## Ta2AsP [Imm2], (100) surface, 5.0 Å film
PET-MAD-S 1.6 (machine-learned potential) results
specific surface energy: 2.61 J m⁻²